We ran LDA on P substituting for S (site 2 of 2) in Li2In2SeS3 (C2) (16.7% P) and found that its net magnetic moment of the simulation cell (spin only) is 1 μB and its maximum atom-resolved spin moment is 0.273 μB.
When Hg at the Na position (site 1 of 2) in triclinic Na2H6SeSO10 (P1) (1 out of 4) is calculated with LDA, the net magnetic moment of the simulation cell (spin only) is 0.941 μB and the maximum atom-resolved spin moment is 0.392 μB.